monoclinic Ba₃IrO₆ in C2/m, no. 12 by DFT-r2SCAN → crystal density 6.91 g/cm^3, energy above the convex hull of competing phases -8 meV/atom, cohesive energy Ec 5.24 eV per atom
orthorhombic TaCoB₂ in Pnma, no. 62 by DFT-r2SCAN → crystal density 11.56 g/cm^3, energy above the convex hull of competing phases 18 meV/atom, cohesive energy Ec 6.88 eV per atom, electronic DOS g(EF) 0.33 per eV per atom
Fe5Si3 in Cmmm by DFT-r2SCAN → crystal density 7.24 g/cm^3, energy above the convex hull of competing phases 38 meV/atom, cohesive energy Ec 4.87 eV per atom, electronic DOS g(EF) 0.24 per eV per atom; vs experiment: Fe5Si3 (Mn5Si3 type, P63/mcm): density 6.46 g/cm³
tetragonal ThFe₂GeSi in I4mm, no. 107 by DFT-r2SCAN → crystal density 8.66 g/cm^3, cohesive energy Ec 5.25 eV per atom, electronic DOS g(EF) 0.426 per eV per atom
monoclinic ScBi₃As₄ in Pc, no. 7 by r²SCAN+rVV10 → crystal density 7.67 g/cm^3, energy above the convex hull of competing phases 46 meV/atom, cohesive energy Ec 3.40 eV per atom, electronic DOS g(EF) 0.11 per eV per atom
tetragonal BaTiO in I4/mmm, no. 139 by DFT-r2SCAN → crystal density 5.60 g/cm^3, energy above the convex hull of competing phases 211 meV/atom, cohesive energy Ec 4.93 eV per atom
tetragonal Th₂FeC₂ in I4/mmm, no. 139 by DFT-r2SCAN → crystal density 10.02 g/cm^3, energy above the convex hull of competing phases -39 meV/atom, cohesive energy Ec 6.72 eV per atom, electronic DOS g(EF) 0.26 per eV per atom
trigonal Mg₆Bi₃As in P3̄m1, no. 164 by DFT-r2SCAN → crystal density 5.38 g/cm^3, energy above the convex hull of competing phases 40 meV/atom, cohesive energy Ec 2.40 eV per atom
orthorhombic Zn₂HfGeO₆ in Pna2₁, no. 33 by DFT-r2SCAN → crystal density 7.17 g/cm^3, energy above the convex hull of competing phases 94 meV/atom, cohesive energy Ec 5.30 eV per atom
Sr2YSbO6 in P21/c by DFT-r2SCAN → crystal density 5.69 g/cm^3, energy above the convex hull of competing phases -72 meV/atom, cohesive energy Ec 5.67 eV per atom
orthorhombic MnFe₁₁B₆ in Fmm2, no. 42 by DFT-r2SCAN → crystal density 7.34 g/cm^3, energy above the convex hull of competing phases 12 meV/atom, cohesive energy Ec 5.34 eV per atom, electronic DOS g(EF) 0.44 per eV per atom
orthorhombic Ti₂NiGe₂ in Pmn2₁, no. 31 by DFT-r2SCAN → crystal density 6.46 g/cm^3, energy above the convex hull of competing phases 81 meV/atom, cohesive energy Ec 4.99 eV per atom, electronic DOS g(EF) 0.21 per eV per atom
YMoSbO7 in P21/m by r²SCAN+rVV10 → crystal density 4.34 g/cm^3, energy above the convex hull of competing phases 54 meV/atom, cohesive energy Ec 5.71 eV per atom
Ni2Al2O5 in C2/m by r²SCAN+U → crystal density 4.95 g/cm^3, energy above the convex hull of competing phases 39 meV/atom
hexagonal VNiB in P6̄2m, no. 189 by DFT-r2SCAN → crystal density 7.06 g/cm^3, energy above the convex hull of competing phases 98 meV/atom, cohesive energy Ec 5.69 eV per atom, electronic DOS g(EF) 0.45 per eV per atom
La2ZnRhSe6 in P-1 by r²SCAN+rVV10 → crystal density 6.72 g/cm^3, energy above the convex hull of competing phases 60 meV/atom, cohesive energy Ec 4.66 eV per atom
monoclinic Sc₃N in C2/m, no. 12 by DFT-r2SCAN → crystal density 3.33 g/cm^3, energy above the convex hull of competing phases 100 meV/atom, cohesive energy Ec 5.22 eV per atom, electronic DOS g(EF) 0.49 per eV per atom
orthorhombic TiP₃N₆ in P2₁2₁2, no. 18 by r²SCAN+rVV10 → crystal density 3.44 g/cm^3, energy above the convex hull of competing phases 73 meV/atom, cohesive energy Ec 5.16 eV per atom
Ta6Mo12Ga5AlB24 in Pmmm by DFT-r2SCAN → crystal density 9.62 g/cm^3, energy above the convex hull of competing phases 48 meV/atom, cohesive energy Ec 6.38 eV per atom, electronic DOS g(EF) 0.25 per eV per atom
monoclinic Zn₂MnSnO₆ in C2, no. 5 by r²SCAN+U+rVV10 → crystal density 5.93 g/cm^3, energy above the convex hull of competing phases 61 meV/atom
InVO3 in R3c by r²SCAN+U → crystal density 6.26 g/cm^3, energy above the convex hull of competing phases 48 meV/atom
tetragonal AgHg₂InTe₄ in I4̄2m, no. 121 by r²SCAN+rVV10 → crystal density 6.91 g/cm^3, energy above the convex hull of competing phases 1 meV/atom, cohesive energy Ec 2.41 eV per atom
tetragonal VO₂ in P4₂/m, no. 84 by r²SCAN+U → crystal density 4.65 g/cm^3, energy above the convex hull of competing phases 8 meV/atom; vs experiment: VO2 (P21/c): density 4.65 g/cm³
rhombohedral Au₂ZrTiO₅ in R3̄m, no. 166 by r²SCAN+U → crystal density 7.38 g/cm^3, energy above the convex hull of competing phases 176 meV/atom